[r2SCAN+rVV10] TlZnAsO4 in P21: average volume per atom = 16 Å^3/atom
[r2SCAN+rVV10] sodium magnesium phosphide (NaMg4P3) in P4/mmm, tetragonal: average volume per atom = 22 Å^3/atom
[r2SCAN+rVV10] potassium zinc fluoride (K4Zn3F10) in I4/mmm, tetragonal: average volume per atom = 14 Å^3/atom
[r2SCAN meta-GGA] ScVO3 in Pnma: average volume per atom = 10 Å^3/atom